Computed values

When BiMgInCl6 in P-31c is calculated with r2SCAN + spin-orbit coupling, the spin-splitting energy ΔE (VB) is 0.00 meV, the VB spin-splitting coefficient α is 0.00 eV Å, the spin splitting Δ_CB is 0.00 meV and the conduction-band spin-splitting coefficient α is 0.00 eV Å. We ran r2SCAN + spin-orbit coupling on NaLi2TlCl6 in R3 and found that its spin-splitting energy ΔE (VB) is 32 meV and its spin splitting Δ_CB is 0.00 meV. We ran r2SCAN + spin-orbit coupling on Rb2TiSeS2 in P-1 and found that its spin-splitting energy ΔE (VB) is 0.00 meV, its VB spin-splitting coefficient α is 0.00 eV Å, its spin splitting Δ_CB is 0.00 meV and its conduction-band spin-splitting coefficient α is 0.00 eV Å. We ran r2SCAN + spin-orbit coupling on Na2PtO3 in Fddd and found that its spin-splitting energy ΔE (VB) is 0.00 meV, its VB spin-splitting coefficient α is 0.00 eV Å, its spin splitting Δ_CB is 0.00 meV and its conduction-band spin-splitting coefficient α is 0.00 eV Å. When In5Cl4F3 in C2/m is calculated with r2SCAN + spin-orbit coupling, the spin-splitting energy ΔE (VB) is 0.00 meV, the VB spin-splitting coefficient α is 0.00 eV Å, the spin splitting Δ_CB is 0.00 meV and the conduction-band spin-splitting coefficient α is 0.00 eV Å. When CsAtO3 in R3m is calculated with r2SCAN + spin-orbit coupling, the spin-splitting energy ΔE (VB) is 260 meV, the VB spin-splitting coefficient α is 1.2 eV Å, the spin splitting Δ_CB is 630 meV and the conduction-band spin-splitting coefficient α is 2.7 eV Å. When Y2(SeO4)3 in R-3c is calculated with r2SCAN + spin-orbit coupling, the spin-splitting energy ΔE (VB) is 0.00 meV, the VB spin-splitting coefficient α is 0.00 eV Å, the spin splitting Δ_CB is 0.00 meV and the conduction-band spin-splitting coefficient α is 0.00 eV Å. We ran r2SCAN + spin-orbit coupling on LiTlCaO3 in P2_1/m and found that its spin-splitting energy ΔE (VB) is 0.00 meV, its VB spin-splitting coefficient α is 0.00 eV Å, its spin splitting Δ_CB is 0.00 meV and its conduction-band spin-splitting coefficient α is 0.00 eV Å. We ran r2SCAN + spin-orbit coupling on Cs5AuBr4 in I4/mmm and found that its spin-splitting energy ΔE (VB) is 0.00 meV, its VB spin-splitting coefficient α is 0.00 eV Å, its spin splitting Δ_CB is 0.00 meV and its conduction-band spin-splitting coefficient α is 0.00 eV Å. When gallium selenite in P6_3/m is calculated with r2SCAN + spin-orbit coupling, the spin-splitting energy ΔE (VB) is 0.00 meV, the VB spin-splitting coefficient α is 0.00 eV Å, the spin splitting Δ_CB is 0.00 meV and the conduction-band spin-splitting coefficient α is 0.00 eV Å. When C13H22O2 in Cc is calculated with r2SCAN + spin-orbit coupling, the spin-splitting energy ΔE (VB) is 0.00 meV and the spin splitting Δ_CB is 0.00 meV. We ran r2SCAN + spin-orbit coupling on Ge2O3 in R-3 and found that its spin-splitting energy ΔE (VB) is 0.00 meV, its VB spin-splitting coefficient α is 0.00 eV Å, its spin splitting Δ_CB is 0.00 meV and its conduction-band spin-splitting coefficient α is 0.00 eV Å.